DFT results

When Nb3N2 [#12] is calculated with DFT-r2SCAN, the net magnetic moment μ is 0.00 Bohr magnetons per atom.

When AgGaP2S6 [#5] is calculated with r2SCAN+D4, the net magnetic moment μ is 0.00 Bohr magnetons per atom.

When Ga5P3Te3 [#25] is calculated with r2SCAN+rVV10, the net magnetic moment μ is 0.00 Bohr magnetons per atom.

When AgIn3As2Te2 [#115] is calculated with DFT-r2SCAN, the net magnetic moment μ is 0.00 Bohr magnetons per atom.

We ran PBE0 on Pb8MnGe7F48 [#2] (remark: the magnetic order is undecided) and found that its net magnetic moment μ is 0.05 Bohr magnetons per atom.

We ran DFT-r2SCAN on SrYF5 [#15] and found that its net magnetic moment μ is 0.00 Bohr magnetons per atom.

We ran DFT-r2SCAN on Ce3Rh2Ge7 [C2/m] (remark: the magnetic order is undecided) and found that its net magnetic moment μ is 0.14 Bohr magnetons per atom.

When Ga7Al24WN32 [#1] is calculated with DFT-r2SCAN (remark: the magnetic order is undecided), the net magnetic moment μ is 0.05 Bohr magnetons per atom.

We ran DFT-r2SCAN on BaSr2O3 [P-3m1] and found that its net magnetic moment μ is 0.00 Bohr magnetons per atom.

We ran r2SCAN+rVV10 on Ni2TaGa [Fm-3m] and found that its net magnetic moment μ is 0.00 Bohr magnetons per atom.

We ran DFT-HSE06 on AgIr(SO4)2 [#12] and found that its net magnetic moment μ is 0.00 Bohr magnetons per atom.

When Th5SiSe5 [C2/m] is calculated with DFT-r2SCAN, the net magnetic moment μ is 0.00 Bohr magnetons per atom.

When Ba7HfTa8O16N8 [#25] is calculated with DFT-r2SCAN, the net magnetic moment μ is 0.00 Bohr magnetons per atom.

We ran DFT-r2SCAN on Y2Ni2Ga [Immm] and found that its net magnetic moment μ is 0.00 Bohr magnetons per atom.

When NbNi4 [#74] is calculated with DFT-r2SCAN, the net magnetic moment μ is 0.00 Bohr magnetons per atom.

We ran r2SCAN+rVV10 on Ta4BeAl [#124] and found that its net magnetic moment μ is 0.00 Bohr magnetons per atom.

We ran DFT-r2SCAN on Ag2SnTe2Se [#36] and found that its net magnetic moment μ is 0.00 Bohr magnetons per atom.

We ran DFT-r2SCAN on YRhGa [Pnma] and found that its net magnetic moment μ is 0.00 Bohr magnetons per atom.

We ran DFT-r2SCAN on Nb3Cr3N [#227] and found that its net magnetic moment μ is 0.10 Bohr magnetons per atom.

We ran DFT-r2SCAN on Rh2Si [#140] and found that its net magnetic moment μ is 0.00 Bohr magnetons per atom.

When LaAg2Cd [#225] is calculated with DFT-r2SCAN, the net magnetic moment μ is 0.00 Bohr magnetons per atom.

When SrZn4O5 [P3m1] is calculated with r2SCAN+rVV10, the net magnetic moment μ is 0.00 Bohr magnetons per atom.

When Ni3RuSi2 [#26] is calculated with DFT-r2SCAN, the net magnetic moment μ is 0.00 Bohr magnetons per atom.

When Mn2Pd3 [I4/mmm] is calculated with DFT-r2SCAN, the net magnetic moment μ is 0.00 Bohr magnetons per atom.